DFT results

Within ωB97M-V//ωB97X-D3(BJ), the dissociative attachment of a free electron to RuO3F2 (gas phase, products RuO2F2⁻ and O) (remark: not checked against measurements; unsure, as CCSD(T) disagrees; spin-contaminated) is found to have a thermochemical threshold at 0 K of -2.12 eV.